DFT results

Q: What does r2SCAN give for an isolated Zn impurity in HfB$_{12}$ (Fm-3m, #225) (remark: it replaces Hf; with a chemical potential of -3.21 eV for the replaced atom)?
A: The solution enthalpy referenced to the pure solute element is 1.89 eV.

Q: What does r2SCAN give for an isolated Pt impurity in cubic Laves phase TaCo$_2$ (remark: it replaces Ta; with a chemical potential of -0.41 eV for the replaced atom)?
A: The solution enthalpy referenced to the pure solute element is -1.44 eV.

Task: estimate the r2SCAN result for an isolated Hf impurity in WMo (Fd-3m, #227) (remark: it replaces Mo; with a chemical potential of 0.0 eV for the replaced atom).
Answer: solution enthalpy referenced to the pure solute element -0.38 eV

Q: What does r2SCAN give for an isolated Al impurity in CoPd (Cmcm, #63) (remark: it replaces Co; with a chemical potential of 0.0 eV for the replaced atom)?
A: The solution enthalpy referenced to the pure solute element is -1.68 eV.

Q: What does r2SCAN give for an isolated P impurity in L12 Cu$_3$Al (remark: it replaces Al; with a chemical potential of -0.61 eV for the replaced atom)?
A: The solution enthalpy referenced to the pure solute element is 0.40 eV.

Task: estimate the r2SCAN result for an isolated Mn impurity in Cr3Si-type Nb$_3$Al (remark: it replaces Al; with a chemical potential of -1.05 eV for the replaced atom).
Answer: solution enthalpy referenced to the pure solute element -0.42 eV

Task: estimate the r2SCAN result for an isolated Ga impurity in Ti$_3$Ge (I-4, #82) (remark: it replaces Ge; with a chemical potential of -2.01 eV for the replaced atom).
Answer: solution enthalpy referenced to the pure solute element -1.11 eV

Q: What does r2SCAN give for a dilute Co solute in Hf5Al3N (P63/mcm) (remark: it replaces Hf; with a chemical potential of -0.28 eV for the replaced atom)?
A: The solution enthalpy referenced to the pure solute element is -0.01 eV.